According to HSE, a near-interfacial V_Si center in a Si3N4-on-Si(111) stack (7.0 Å on the Si side of interface 1, site bonded to 4 Si atoms) (remark: one site in one model; this method missed its lab check) has an a_iso (29Si, atom with the most spin, q = +1) of -185.4 MHz.
According to HSE, a regular Si-Si bond with added H and Cl near the interface of Si4O5N2 on Si(001) (z = 1.0 Å into Si, with z = 0 at interface 1) (remark: one site in one model; its rebonding leaves an atom further out short of a bond; the defect moves or rebonds away from this site; this method missed its lab check) has an a_iso (29Si, atom with the most spin, q = -1) of -115.9 MHz.
According to HSE, missing O atom near the interface of amorphous ZrO2 with amorphous SiO2 (site with 1 Si and 2 Zr neighbors in amorphous ZrO2, 0.6 Å away from interface 2) (remark: one site in one model; this method missed its lab check) has an a_iso (29Si, atom with the most spin, q = +1) of -576.3 MHz.